compound, symmetry, method, remark, formation energy [eV/atom]
Pb2Sn4TeSe5, C2, r2SCAN+rVV10, doubtful: it includes the strain energy of another functional's geometry, -0.49